DFT results

Compound  Space group  System  Method  Remark  Result
MoSn3S8  R-3m  -  GGA-PBEsol  not the ground state  electronic density of states near the Fermi level (within about 0.4 eV) 0.426 states/eV per atom; spin polarization P close to the Fermi level 23.83 %; maximum local spin moment 0.964 μB
Hf2Ti3VN6  Cm  +0.5% uniaxial strain along [001]  r²SCAN  -  electronic density of states near the Fermi level (within about 0.4 eV) 0.388 states/eV per atom; strain energy 0.330 meV/atom; uniaxial stress σ (positive in tension) 2.154 GPa
W3ReSe8  P-6m2  at 6 GPa  PBE+D3(BJ)  doubtful: the average over energy may be far from the value at the Fermi level itself, and can even change the other way  electronic density of states near the Fermi level (within about 0.4 eV) 0.237 states/eV per atom
TaWN2  P3m1  -  GGA-PBEsol  -  electronic density of states near the Fermi level (within about 0.4 eV) 0.375 states/eV per atom
TaW3C2  P63/mmc  -2.25% biaxial strain in the (10-10) plane, other dimensions held  GGA-PBEsol  -  electronic density of states near the Fermi level (within about 0.4 eV) 0.659 states/eV per atom; strain energy 29.85 meV/atom; average of the two in-plane principal stresses (tension taken as positive) -16.59 GPa
TaCoAl2  Fmmm  +1.6% uniaxial strain along [010], other dimensions held  GGA-PBEsol  -  electronic density of states near the Fermi level (within about 0.4 eV) 0.926 states/eV per atom; maximum local spin moment 1.074 μB; strain energy 3.163 meV/atom; uniaxial stress σ (positive in tension) 4.347 GPa
LaBi2  Cmce  -  optB88-vdW  doubtful  electronic density of states near the Fermi level (within about 0.4 eV) 0.447 states/eV per atom
CrWB4  P-6m2  -  optB86b-vdW  -  electronic density of states near the Fermi level (within about 0.4 eV) 0.361 states/eV per atom
Zr2Ta3NbN6  P-6m2  -  r²SCAN  -  electronic density of states near the Fermi level (within about 0.4 eV) 0.281 states/eV per atom
Ta3Nb3C2P4  P-3m1  -  DFT-LDA  -  electronic density of states near the Fermi level (within about 0.4 eV) 0.658 states/eV per atom
cubic AlV2O4  -  started as Fd-3m  DFT-LDA  -  electronic density of states near the Fermi level (within about 0.4 eV) 0.684 states/eV per atom; maximum local spin moment 0.000 μB
SnZrNb2O8  Pmm2  on the lattice of SnZrTi2O8  GGA-PBEsol  doubtful  electronic density of states near the Fermi level (within about 0.4 eV) 0.481 states/eV per atom